Q: What does r2SCAN give for orthorhombic barium copper tantalum telluride Ba₂CuTaTe₅ (space group Cmcm)?
A: The average volume per atom is 37.2 Å³/atom.

Q: What does r2SCAN+U give for CoGaNbO6 (space group P2/c)?
A: The average volume per atom is 10.6 Å³/atom.

Task: estimate the r2SCAN result for hexagonal Ti-V-Sn compound TiVSn (space group P6₃/mcm).
Answer: average volume per atom 17.4 Å³/atom

Task: estimate the r2SCAN result for rhombohedral zinc tungsten oxide Zn₂WO₄ (space group R3m) (no spin).
Answer: average volume per atom 11.6 Å³/atom